| formula | space group | system | theory | remark | result |
|---|---|---|---|---|---|
| β-TaNO | P21/c, No. 14 | - | r2SCAN | - | mean electron mass 0.89 electron masses |
| cubic NbPt7 | Fm-3m, No. 225 | - | GFN1-xTB (tight binding) | - | volume 17 Å³ per atom |
| monoclinic Au2CuSn4 | C2/m, No. 12 | +1.5% (010) biaxial strain | PET-OMat-S (machine-learned potential) | - | volume 24 Å³ per atom |
| cubic Sr2HgSn | Fm-3m, No. 225 | - | HSE06 | - | calculated band gap 0.5 eV |
| monoclinic FeIr4 | C2/m, No. 12 | -3% (001) biaxial strain | r2SCAN | - | density of states within about 0.4 eV of the Fermi level 0.733 states/eV per atom; largest spin moment on one atom 2.962 μB |
| orthorhombic HgMg2SeTe2 | C222, No. 21 | - | MACE-MPA-0 (machine-learned potential) | - | energy of formation -0.6 eV per atom |
| monoclinic MnFe3PdNi | Pm, No. 6 | - | PBEsol | - | volume 12 Å³ per atom |
| monoclinic Hf3SSe3Te2 | Cm, No. 8 | (100) plane strained biaxially by +1.6%, remaining dimensions unchanged | r²SCAN+D3(BJ) | - | mean distance to the nearest neighbour 2.669 Å; shortest distance from S to its first shell of neighbours 2.524 Å; longest distance from S to its first shell of neighbours 2.543 Å |
| Hf2Zr3N4 | P-3m1 | - | rSCAN | doubtful: the average over energy may be far from the value at the Fermi level itself, and can even change the other way | density of states within about 0.2 eV of the Fermi level 0.392 states/eV per atom |
| tetragonal RbAgC2 | P42/mmc, No. 131 | - | r2SCAN | - | shear modulus (Hill average) 12.04 GPa; Young's modulus (Hill average) 31.29 GPa; elastic constant C11 152.1 GPa; elastic constant C12 4.85 GPa; elastic constant C13 6.98 GPa |
| tetragonal NpNi2Si2 | I4/mmm, No. 139 | - | WC | - | density of states within about 0.4 eV of the Fermi level 1.646 states/eV per atom; largest spin moment on one atom 3.244 μB |
| cubic Mn7Ru | Im-3m, No. 229 | - | r2SCAN | - | density of states within about 0.2 eV of the Fermi level 0.767 states/eV per atom; spin polarisation near the Fermi level -25.60 %; largest spin moment on one atom 3.817 μB |